First-principles data

When a $\mathrm{Gd_{Sc}}$ center in cubic scandia (Wyckoff position 24d, coordinated by 6 O at an average distance of 2.12 Å) is calculated with HSE06 (remark: a further charge may be stable), the only stable charge is 0.00 e.
When a $\mathrm{Ar_{i}}$ center in clausthalite (lead(II) selenide) is calculated with r2SCAN+rVV10 with HSE06 band edges (remark: a lower state may be missing; this method missed its lab check), the only stable charge is 0.00 e.
We ran HSE06 on Sc on In's site in InAl7N8 [Cm] (an ordered alloy) and found that its only stable charge is 0.00 e.
When a $\mathrm{Sc_{Ga}}$ center in Ga$_3$AlP$_4$ [P$\bar{4}$3m] (chemically ordered alloy) is calculated with DD-RSH-CAM, the only stable charge is 0.00 e.
We ran DD-RSH-CAM on a $\mathrm{Er_{Bi}}$ center in rhombohedral bismuth(III) telluride [R$\bar{3}$m] (remark: this method missed its lab check) and found that its only stable charge is 0.00 e.
We ran HSE06 on a $\mathrm{Ta_{Nb}}$ center in B-niobium(V) oxide (remark: a further charge may be stable) and found that its only stable charge is 0.00 e.
When Gd on Al's site in In3AlAs4 [P-43m] (an ordered alloy) is calculated with DD-RSH-CAM, the only stable charge is 0.00 e.
When P on As's site in Al4Sb3As [P-43m] (an ordered alloy) is calculated with r2SCAN+rVV10 with HSE06 band edges, the only stable charge is 0.00 e.